Computed values

Crystal; Space group; Theory; ρ [g/cc]; Energy relative to the most stable decomposition products [meV/atom]; Atomisation energy per atom [eV per atom]; DOS(EF) [per eV per atom]
Ta2Pd2C; P-3m1; r2SCAN meta-GGA; 13.44; 140; 6.80; 0.83